DFT results

crystal; symmetry; case; method; remark; result
Zn₄Cu; I4/mmm, no. 139; on the lattice of Pt4Cu; DFT-HSE06; -; softest optical mode frequency at q = 0 (negative if unstable) 62.65 cm⁻¹
NbIr₃Si₄; R3, no. 146; -; PBEsol+DMFT; -; "largest local d moment surviving at long times in the paramagnet 0.079 Bohr magnetons; largest instantaneous d-shell magnetic moment 1.689 Bohr magnetons; quasiparticle mass enhancement 1/Z 1.028"
Cu₃Ge; I4/mmm, no. 139; -; DFT-PBEsol; doubtful: two programs disagree under PBEsol; (ρλ)_c 12.52 10⁻¹⁶ Ω m²
SrAlGaB₂O₇; R3, no. 146; -; WC; -; me* 0.56 m0